Simulation summary

| crystal | space group | theory | result |
|---|---|---|---|
| RbGe$_{3}$TaO$_{9}$ | P$\bar{6}$c2 | r2SCAN | electron DOS mass m$_{de}$ 0.60 m_e; N$_{c}$ at 300 K 1.2e+19 cm⁻³; energy separation to the next conduction band 0.54 eV; hole effective mass m$_{p}$* 3.5 m_e; hole DOS effective mass 8.6 m_e; valence band effective density of states N$_{v}$ at 300 K 6.3e+20 cm⁻³ |
| Ag$_{2}$MgSnS$_{4}$ | P$\bar{4}$2m | r2SCAN | electron DOS mass m$_{de}$ 0.22 m_e; N$_{c}$ at 300 K 2.6e+18 cm⁻³; energy separation to the next conduction band 1.92 eV; hole effective mass m$_{p}$* 1.2 m_e; hole DOS effective mass 2.3 m_e; valence band effective density of states N$_{v}$ at 300 K 8.7e+19 cm⁻³ |
| Ba2NpS4 | Pbam | r2SCAN+rVV10 | electron DOS mass m$_{de}$ 5.3 m_e; N$_{c}$ at 300 K 3e+20 cm⁻³; energy distance to the next-lowest conduction band with the same spin orientation 0.00 eV; separation between E$_{c}$↑ and E$_{c}$↓ 0.93 eV; hole effective mass m$_{p}$* 7.6 m_e; hole DOS effective mass 8.9 m_e |
| Co2MnS4 | Fd-3m | r2SCAN | electron DOS mass m$_{de}$ 4.0 m_e; N$_{c}$ at 300 K 2e+20 cm⁻³; energy distance to the next-lowest conduction band with the same spin orientation 0.01 eV; hole effective mass m$_{p}$* 4.2 m_e; hole DOS effective mass 24 m_e; valence band effective density of states N$_{v}$ at 300 K 3e+21 cm⁻³ |
| LiSrInF$_{6}$ | P312 | r2SCAN | electron DOS mass m$_{de}$ 0.64 m_e; N$_{c}$ at 300 K 1.3e+19 cm⁻³; energy separation to the next conduction band 3.94 eV; hole effective mass m$_{p}$* 13 m_e; hole DOS effective mass 29 m_e; valence band effective density of states N$_{v}$ at 300 K 3.8e+21 cm⁻³ |
| xenotime-type LaPO$_{4}$ | - | r2SCAN | electron DOS mass m$_{de}$ 11 m_e; N$_{c}$ at 300 K 8.5e+20 cm⁻³; energy separation to the next conduction band 0.00 eV; hole effective mass m$_{p}$* 3.7 m_e; hole DOS effective mass 5.8 m_e; valence band effective density of states N$_{v}$ at 300 K 3.5e+20 cm⁻³ |
| Rb$_{4}$AgAuAs$_{2}$ | C2/m | r2SCAN+rVV10 | electron DOS mass m$_{de}$ 0.48 m_e; N$_{c}$ at 300 K 8.4e+18 cm⁻³; energy separation to the next conduction band 0.26 eV; hole effective mass m$_{p}$* 3.0 m_e; hole DOS effective mass 3.2 m_e; valence band effective density of states N$_{v}$ at 300 K 1.4e+20 cm⁻³ |
| CsHg$_{2}$InBr$_{4}$ | P1 | r2SCAN+rVV10 | electron DOS mass m$_{de}$ 2.4 m_e; N$_{c}$ at 300 K 9.4e+19 cm⁻³; energy separation to the next conduction band 0.93 eV; hole effective mass m$_{p}$* 1.9 m_e; hole DOS effective mass 2.4 m_e; valence band effective density of states N$_{v}$ at 300 K 9.1e+19 cm⁻³ |
| CuPd$_{2}$F$_{6}$ | C2/c | r2SCAN+rVV10 | electron DOS mass m$_{de}$ 14 m_e; N$_{c}$ at 300 K 1.4e+21 cm⁻³; energy distance to the next-lowest conduction band with the same spin orientation 0.46 eV; hole effective mass m$_{p}$* 5.1 m_e; hole DOS effective mass 5.4 m_e; valence band effective density of states N$_{v}$ at 300 K 3.1e+20 cm⁻³ |
| K$_{2}$Ti$_{2}$Se$_{5}$ | C2/c | r2SCAN+rVV10 | electron DOS mass m$_{de}$ 1.9 m_e; N$_{c}$ at 300 K 6.3e+19 cm⁻³; energy separation to the next conduction band 0.03 eV; hole effective mass m$_{p}$* 2.0 m_e; hole DOS effective mass 3.1 m_e; valence band effective density of states N$_{v}$ at 300 K 1.4e+20 cm⁻³ |
| RbKTeF$_{6}$ | P3 | r2SCAN | electron DOS mass m$_{de}$ 6.6 m_e; N$_{c}$ at 300 K 4.3e+20 cm⁻³; energy separation to the next conduction band 0.23 eV; hole effective mass m$_{p}$* 9.9 m_e; hole DOS effective mass 13 m_e; valence band effective density of states N$_{v}$ at 300 K 1.2e+21 cm⁻³ |
| SrV$_{10}$O$_{15}$ | Cmce | r2SCAN+U | electron DOS mass m$_{de}$ 6.9 m_e; N$_{c}$ at 300 K 4.5e+20 cm⁻³; energy distance to the next-lowest conduction band with the same spin orientation 0.00 eV; hole DOS effective mass 25 m_e; valence band effective density of states N$_{v}$ at 300 K 3.1e+21 cm⁻³; valence-band separation E$_{v1}$ − E$_{v2}$ within the VBM spin channel 0.00 eV |